{"formula": "N-substituted o-Hf0.5Zr0.5O2 (Pca2₁, polar) with N on 3.12% of anion sites and compensating vacancies on 1.56% of O sites", "case": "ε_biax = -2%, (001) film, one Hf16Zr16O61N2 SQS, monodomain, axes: 1 long, 3 along P (P = 0 in fluorite)", "xc": "DFT (LDA)", "remark": "not checked against measurements", "piezoelectric constant e31 [C/m²]": -0.42, "piezoelectric constant e32 [C/m²]": -1.47, "piezoelectric constant e15 [C/m²]": 0.06, "piezoelectric constant e24 [C/m²]": 0.86}
{"formula": "polar orthorhombic (Pca21) Hf0.5Zr0.5O2 with Tm on 12.5% of the cation sites and compensating vacancies on 3.12% of the O sites", "case": "stress-free, one quasi-random Hf14Zr14Tm4O62 cell, single domain, axis 1 the long one and 3 along the polarization as counted from fluorite", "xc": "DFT-PBEsol", "remark": "not checked against measurements", "piezoelectric constant e31 [C/m²]": 0.24, "piezoelectric constant e32 [C/m²]": -1.01, "piezoelectric constant e15 [C/m²]": 0.25, "piezoelectric constant e24 [C/m²]": 0.79}